Simulation summary

C28H32HgO9 (C2) was studied in GW (G0W0 from r2SCAN), where its theoretical band gap Eg equals 4.49 eV. ReSnSSe3 (Pm) was studied in MS-PBEl, where its magnetic moment equals 0.18 μB/atom. Within DFT-PBEsol, Al3S4 (P-43m) is found to have a volume per atom of 19.7 Å³ per atom. Within MACE-MPA-0 (machine-learned potential), MoTiSi2C4 (P3m1) (remark: without LO-TO splitting) is found to have a highest-frequency Γ mode without LO–TO splitting of 725 1/cm. Ta2NiO6 (P-42_1m) was studied in DFT-r2SCAN, where its magnetic moment equals 0.22 μB/atom. CaBa2S3 (P-3m1) (on the lattice of Ba2SrS3) was studied in DFT-r2SCAN, where its arithmetic mean of the Voigt and Reuss shear moduli equals 25.55 GPa, its Hill-averaged Young's modulus equals 62.78 GPa, its elastic stiffness c11 equals 68.56 GPa, its elastic stiffness c12 equals 21.97 GPa and its elastic stiffness c13 equals 23.61 GPa. Within PET-MAD-S 1.6 (machine-learned potential), InCaBr6 (Fm-3m) is found to have an arithmetic mean of the Voigt and Reuss shear moduli of 6.87 GPa, a Hill-averaged Young's modulus of 18.64 GPa, an elastic stiffness c11 of 51.28 GPa, an elastic stiffness c12 of 7.08 GPa, an elastic stiffness c44 of 2.27 GPa and a VRH Poisson's ratio of 0.357. Al6CuNiIr2 (Amm2) was studied in DFT-PBEsol, where its density of states within about 0.2 eV of the Fermi energy equals 0.337 states/eV per atom. SnNb7 (I4/mmm) was studied in MACE-MPA-0 (machine-learned potential) (remark: without LO-TO splitting), where its highest-frequency Γ mode without LO–TO splitting equals 201 1/cm. Within OFR2, MgCdSSe (R3m) (+1.5% uniaxial strain along [0001]) is found to have a theoretical band gap Eg of 1.34 eV. Within DFT-r2SCAN, In2CdO4 (R3m) is found to have a bulk modulus B of 148 GPa. MnTiO4 (P2_1/c) (+1% biaxial strain in the (001) plane) was studied in DFT-r2SCAN, where its lattice constant a equals 5.416 angstrom, its b-axis length equals 4.554 angstrom, its lattice constant c equals 5.325 angstrom, its crystal density equals 4.633 g/cm3, its nearest-neighbor distance averaged over all atoms equals 1.896 angstrom and its minimum first-shell distance around Mn equals 1.881 angstrom.